Computed values

| Formula | Space group | System | Method | Remark | Result | lab value |
|---|---|---|---|---|---|---|
| MoCaF6 | Fm-3m | - | PBEsol+SOC | - | near-Fermi-level density of states (DOS, window half-width ≈ 0.2 eV) 0.889 states/eV per atom; largest single-site spin moment (m_max) 1.675 μB; largest magnitude of the atomic orbital moment μL 0.299 μB | - |
| Mo2Ta3Nb4 | P-3m1 | at 6 GPa | r²SCAN | doubtful | near-Fermi-level density of states (DOS, window half-width ≈ 0.2 eV) 0.938 states/eV per atom | - |
| WZn6 | Fm-3m | - | HSE06 | - | near-Fermi-level density of states (DOS, window half-width ≈ 0.2 eV) 0.293 states/eV per atom | - |
| YAgO3 | R-3c | on the lattice of YCuO3 | r2SCAN+rVV10 | doubtful | near-Fermi-level density of states (DOS, window half-width ≈ 0.2 eV) 0.113 states/eV per atom | - |
| Al3Na4Ge | Pmm2 | - | AM05 | - | near-Fermi-level density of states (DOS, window half-width ≈ 0.2 eV) 0.396 states/eV per atom | - |
| half-Heusler ErNiSb | F-43m | - | PBEsol | - | near-Fermi-level density of states (DOS, window half-width ≈ 0.2 eV) 2.629 states/eV per atom; Fermi-surface average of vF 0.544 10⁵ m/s; spin polarisation near the Fermi level -92.34 %; largest single-site spin moment (m_max) 2.631 μB | - |
| Co5Pd4 | I4/mmm | - | MS-B86bl | - | near-Fermi-level density of states (DOS, window half-width ≈ 0.2 eV) 0.822 states/eV per atom; spin polarisation near the Fermi level -66.53 %; largest single-site spin moment (m_max) 2.064 μB | - |
| Sn2SSe | P-4m2 | - | r²SCAN | - | near-Fermi-level density of states (DOS, window half-width ≈ 0.2 eV) 0.558 states/eV per atom; Fermi-surface average of vF 5.090 10⁵ m/s | - |
| Au2Ag5 | C2/m | under biaxial strain of -2% in the (100) plane | SCAN+rVV10 | - | near-Fermi-level density of states (DOS, window half-width ≈ 0.2 eV) 0.256 states/eV per atom | - |
| NiCo3Zr2 | R-3m | - | BEEF-vdW | - | near-Fermi-level density of states (DOS, window half-width ≈ 0.2 eV) 1.317 states/eV per atom | - |
| Hf3Ti2In3 | Immm | - | r²SCAN | - | near-Fermi-level density of states (DOS, window half-width ≈ 0.2 eV) 0.738 states/eV per atom | - |
| Ga4Ba3Ge2 | C2/m | under biaxial strain of -1.5% in the (001) plane | r²SCAN | - | near-Fermi-level density of states (DOS, window half-width ≈ 0.2 eV) 0.395 states/eV per atom; energy difference ΔE with respect to the unstrained lattice 4.572 meV atom⁻¹; average in-plane stress (tensile positive) -1.674 GPa | - |
| Au2PdTa3 | P4/mmm | - | HSE06 | - | near-Fermi-level density of states (DOS, window half-width ≈ 0.2 eV) 0.489 states/eV per atom | - |
| Ni3CoSe4 | P-43m | under biaxial strain of -0.5% in the (110) plane | PBEsol+SOC | - | near-Fermi-level density of states (DOS, window half-width ≈ 0.2 eV) 0.772 states/eV per atom; largest single-site spin moment (m_max) 0.996 μB; largest magnitude of the atomic orbital moment μL 0.037 μB | - |
| lanthanum cobaltite | R-3c | - | LDA | - | near-Fermi-level density of states (DOS, window half-width ≈ 0.2 eV) 0.611 states/eV per atom | - |
| iron digermanide | I4/mcm | - | AM05+SOC | - | near-Fermi-level density of states (DOS, window half-width ≈ 0.2 eV) 0.519 states/eV per atom; largest single-site spin moment (m_max) 1.172 μB; largest magnitude of the atomic orbital moment μL 0.037 μB | ordered moment = 1 μB (for Fe, 4.2 K, approximate) |